DFT results

## Al2 Ga1 N4 Sc1 (P4/mmm, #123)
AM05 results
electron effective mass: 0.21 m_e

## Mg3CdS4 (P-43m), -3% biaxial strain in the (111) plane
GLLB-SC results
electron effective mass: 0.28 m_e